Calculated properties

1. amorphous gallium-zinc oxide (2:1 Ga:Zn), Ga atom (bonded to 4 O; 3.70 Å from the defect) at an O vacancy with one H 2.3 Å away (charge -1; as H on metal; the missing O was bonded to 2 Ga and 1 Zn; the metals nearest to the vacant site are Zn at 1.2 Å, Ga at 1.7 Å, Ga at 2.5 Å, Ga at 3.0 Å and Ga at 3.1 Å): DFT-r2SCAN (remark: not checked against measurements; a learned potential made the glass; metals trap two of the electrons; without the cell's charged background, about 0.2 eV higher per unit of positive charge; with the core hole its sign may differ) initial-state Ga 1s binding energy relative to the average for gallium in the defect-free film 0.11 eV, change in the atom's initial-state Ga 1s binding energy on introducing the defect -0.02 eV
2. amorphous indium-gallium oxide (1:5 In:Ga), Ga atom (bonded to 4 O; 3.92 Å from the defect) at an O vacancy holding two H (charge +2; as one H on metal and a hydroxyl; the missing O was bonded to 1 In and 2 Ga; nearest metals Ga at 1.8 Å, Ga at 1.9 Å, In at 2.3 Å, Ga at 3.1 Å and Ga at 3.3 Å): DFT-r2SCAN (remark: not checked against measurements; a learned potential made the glass; without the cell's charged background, about 0.2 eV higher per unit of positive charge; with the core hole its sign may differ) initial-state Ga 1s binding energy relative to the average for gallium in the defect-free film 0.04 eV, change in the atom's initial-state Ga 1s binding energy on introducing the defect 0.06 eV